compound	symmetry	method	excess of the least direct gap over the band gap by HSE06 with spin-orbit coupling [eV]	narrowing of HSE06's band gap by spin-orbit coupling [eV]
ZnN4H8Cl2	C2/m, monoclinic	HSE06 with spin-orbit coupling	0.19	0.00
Ca2ZnGe2O7	P-421m	HSE06 with spin-orbit coupling	0.00	0.00
CuAu-ordered Ga2SbAs	P-4m2	HSE06 with spin-orbit coupling	0.00	0.20
Ag2HgGeSe2S2	C2, monoclinic	HSE06 with spin-orbit coupling	0.00	0.05
AgCuInGaTe4	I-4, tetragonal	HSE06 with spin-orbit coupling	0.00	0.24
Mg2CdTe3	Cc	HSE06 with spin-orbit coupling	0.00	0.29
CuInGeSe4	I-4	HSE06 with spin-orbit coupling	0.00	0.11